DFT results

cubic Zr2MoIn [Fm-3m, no. 225] by r2SCAN => heat of formation -0.19 eV atom⁻¹
Zn3Cr3O8 [R-3m] by r2SCAN+U => heat of formation -2.05 eV atom⁻¹
tetragonal Sr2Pt4ZnSi3 [P-4m2, no. 115] by r2SCAN => heat of formation -0.94 eV atom⁻¹
Mg2Au [P4/mmm] by r2SCAN => heat of formation -0.42 eV atom⁻¹
orthorhombic ZrGeTe3 [Pnma, no. 62] by r2SCAN+rVV10 => heat of formation -0.62 eV atom⁻¹
cubic perovskite thallium cadmium trifluoride by r2SCAN => heat of formation -2.25 eV atom⁻¹
Y3As2Se [Immm] by r2SCAN => heat of formation -1.95 eV atom⁻¹
orthorhombic MgZn2S3 [Cmc21, no. 36] by B3LYP => heat of formation -1.26 eV atom⁻¹
YPb3 [Pm-3m] by r2SCAN+rVV10 => heat of formation -0.38 eV atom⁻¹ [measured: formation enthalpy = -112.1 kJ/mol (direct isoperibol calorimetry)]
Ga2BAs3O12 [P63/m] by r2SCANh => heat of formation -1.71 eV atom⁻¹
tetragonal Mg2Ga5 [I4/mmm, no. 139] by r2SCAN => heat of formation -0.14 eV atom⁻¹ [measured: formation enthalpy = -69.3 kJ/mol (referred to solid Mg and solid Ga)]
BaIn [Cmcm] by r2SCAN+rVV10 => heat of formation -0.59 eV atom⁻¹
hcp elemental ruthenium by r2SCAN => heat of formation 0.00 eV atom⁻¹
tetragonal Cu2BeSnTe4 [I-4, no. 82] by r2SCAN => heat of formation -0.24 eV atom⁻¹
Ti2Ni3Cu3 [Pmm2] by r2SCAN => heat of formation -0.26 eV atom⁻¹
monoclinic Cu2HgSnTe3S [Cm, no. 8] by HSEsol => heat of formation -0.28 eV atom⁻¹
monoclinic BaGdCl5 [C2/c, no. 15] by r2SCAN => heat of formation -2.76 eV atom⁻¹
trigonal K3DyV2O8 [P-3m1, no. 164] by r2SCAN => heat of formation -2.81 eV atom⁻¹
orthorhombic Li2MgSiS4 [Pmn21, no. 31] by r2SCAN+rVV10 => heat of formation -1.34 eV atom⁻¹
monoclinic Ca5(BO3)3F [Cm, no. 8] by r2SCANh => heat of formation -3.25 eV atom⁻¹
rhombohedral Fe3ZnC [R-3m, no. 166] by r2SCAN => heat of formation 0.09 eV atom⁻¹
orthorhombic Hf3Ta2B6 [Cmmm, no. 65] by r2SCAN => heat of formation -0.89 eV atom⁻¹
orthorhombic TiVB3 [Cmcm, no. 63] by r2SCAN => heat of formation -1.01 eV atom⁻¹
tetragonal Sr3Nb2O7 [I4/mmm, no. 139] by r2SCAN => heat of formation -3.07 eV atom⁻¹